Computed values

PBEsol predicts that the Ni-Pd-Sn compound NiPd5Sn8 [P1, no. 1] has a density of electronic states g(E) within roughly 0.4 eV on either side of the Fermi level of 0.399 states/eV per atom and an energy of mixing ΔE_mix (reference states: Ni3Sn4 and Pd3Sn4, both in space group C2/m) of 5.299 meV/atom. PET-OMAD-S (machine-learned potential) gives the Li-La-Pd compound LiLaPd [P-62m, no. 189] a heat of formation of -0.54 eV atom⁻¹. Experiment gives AlN (wurtzite, P63mc) a band gap of 6.2 eV (298 K). HSE06 predicts that aluminum nitride (AlN) [P-6m2, no. 187] has a calculated E_gap of 3.07 eV. r²SCAN+rVV10 predicts that an Al dopant on a Ga site (Al_Ga) in indium gallium tungsten oxide (InGaWO6) [P-42_1m, no. 113] (on 1 of 4 sublattice sites) has a calculated maximum bandgap in the neighbourhood of the Fermi energy of 1.952 eV and a calculated energy of the lowest unoccupied state relative to the highest occupied state of 1.952 eV. BLYP predicts that a (010)-oriented Cd4S3Te surface [Cm, no. 8] (4.2-Å-thick slab) has an E_vac − E_VBM of 5.66 eV. MACE-MPA-0 (machine-learned potential) gives the W-Mo compound W2Mo13 [P-1, no. 2] a Voigt–Reuss–Hill shear modulus of 116.4 GPa, an isotropic Young's modulus in the Voigt–Reuss–Hill (VRH) scheme of 311.1 GPa, a Poisson's ratio ν_H in the Hill approximation of 0.337, a polycrystalline P-wave velocity of 6.444 km s⁻¹, a polycrystalline transverse sound velocity of 3.198 km s⁻¹ and a θ_D^el of 426.6 K. PET-OMat-S (machine-learned potential) predicts that a neutral Si vacancy defect (v_Si) (next to 4 Fe) in strontium iron iridium silicide (Sr4Fe3IrSi4) [P-4m2, no. 115] (vs. pure elements, 24 atoms/cell) has a formation enthalpy of 3.27 eV. PBEsol predicts that the Zn-Al compound Zn4Al [C2/m, no. 12] has a unit-cell edge length a of 4.800 Å, a unit-cell edge length b of 2.727 Å, a c-axis lattice parameter of 11.25 Å, a calculated density of 6.563 g cm⁻³, a mean nearest-neighbour distance of 2.704 Å and an average distance between Al and its 12 nearest neighbours of 2.765 Å.